## KCdZn2(BO3)2F (P-31c, #163)
r²SCAN results
bulk/shear modulus ratio: 2.66
speed of longitudinal sound waves: 5.66 km/s
S-wave velocity V_S: 2.83 km/s
average acoustic velocity: 3.18 km/s
Debye temperature (Θ_D): 405 K
lower limit of lattice thermal conductivity: 1.2 W m⁻¹ K⁻¹

## Sr3NiGe2O8 (P-3m1, #164)
r2SCAN+U results
mean atomic volume: 13.5 Å3/atom

## PdAgAuBi (F-43m, #216)
r²SCAN results
Fermi-level density of states g(E_F) in the presence of SOC: 0.24 per eV per atom

## Ir2CoGa (P4/mmm, #123)
r²SCAN results
C_abs/V of a small sphere in water (400–700 nm): 11 μm²/μm³
C_abs/V of a small sphere in water (700–1350 nm): 4.6 μm²/μm³

## Rb2SrZn2O4 (C2/m, #12)
r²SCAN results
electron DOS mass m_de: 0.36 m_0
effective DOS N_c (T = 300 K): 5.5e+18 per cm³
energy of the next conduction band above the lowest one: 2.74 eV
effective mass (holes): 3.0 m_0
m*_DOS,h: 8.6 m_0
N_v at 300 K: 6.3e+20 per cm³

## Y3Ni4Si4 (Immm)
r²SCAN results
reflectivity (450 nm): 48 %
reflectivity (550 nm): 45 %
reflectivity (633 nm): 48 %
reflectivity (650 nm): 48 %

## Cs4OI2 (I4/mmm, #139)
HSE results
theoretical lowest direct bandgap: 2.03 eV
theoretical band-gap energy (incl. SOC): 2.02 eV
theoretical direct band gap with SOC: 2.02 eV

## CoPt2Cu (P4/mmm, #123)
r²SCAN results
μ_Co: 2.23 μB
μ_Pt: 0.28 μB
μ_Cu: 0.03 μB